AgCuSrTe₂ in I4̄m2, tetragonal by r2SCAN meta-GGA → cell volume per atom 26.3 Å3/atom
PtSrTa in P4/nmm, tetragonal by HSE06 hybrid DFT → C33 78.35 GPa, C44 26.79 GPa, Poisson's ratio (Voigt–Reuss–Hill average) 0.315, polycrystalline P-wave velocity 3.377 km s⁻¹, transverse acoustic velocity v_T in polycrystalline form 1.755 km s⁻¹, Debye temperature (elastic) 198.1 K